DFT results

Compound, Space group, Case, Functional, Remark, Result
AlCo2, "Cmmm, orthorhombic", -, PET-OMat-S (machine-learned potential), -, formation enthalpy -0.33 eV atom⁻¹
Ga2Zn2N2SO, "Pm, monoclinic", -, vdW-DF-cx, doubtful: the gap is so narrow that the bands may be inverted, conduction-band effective mass 0.11 m_e
BiSnAu, "P3m1, trigonal", "Sb substituting for Sn, on 1 of 9 sublattice sites", MACE-MPA-0 (machine-learned potential), -, substitutional energy 0.04 eV
W3V2C2N3, "P3m1, trigonal", "B substituting for N (next to 6 W), on 1 of 12 sublattice sites", r2SCAN, -, substitutional energy 0.28 eV